NbRh7 [Fm-3m] | PET-MAD-S 1.6 (machine-learned potential) (remark: without LO-TO splitting) | maximum zone-center phonon frequency (no LO-TO splitting): 240 cm⁻¹
PdInNiSn2 [P3m1], on the lattice of PdAuNiSn2 | SevenNet-0 (machine-learned potential) (remark: without LO-TO splitting) | maximum zone-center phonon frequency (no LO-TO splitting): 178 cm⁻¹
CaF6NaRb2 [Fm-3m], under 6 GPa pressure | HSE12s (remark: without LO-TO splitting) | maximum zone-center phonon frequency (no LO-TO splitting): 481 cm⁻¹
BaCF2MgO3 [P63/m] | r2SCAN+D4 (remark: without LO-TO splitting) | maximum zone-center phonon frequency (no LO-TO splitting): 1481 cm⁻¹
CrGaMn2 [Fm-3m], ε_biax = +1.2% in the (001) plane | DFT (PBEsol) (remark: doubtful; without LO-TO splitting) | maximum zone-center phonon frequency (no LO-TO splitting): 278 cm⁻¹
AgAl3Ti2 [R-3m] | SevenNet-0 (machine-learned potential) (remark: without LO-TO splitting) | maximum zone-center phonon frequency (no LO-TO splitting): 529 cm⁻¹
FeHfTi2 [Immm] | r2SCAN meta-GGA (remark: without LO-TO splitting) | maximum zone-center phonon frequency (no LO-TO splitting): 259 cm⁻¹
Al4As3P [Amm2], under 4 GPa pressure | r2SCAN meta-GGA (remark: without LO-TO splitting) | maximum zone-center phonon frequency (no LO-TO splitting): 432 cm⁻¹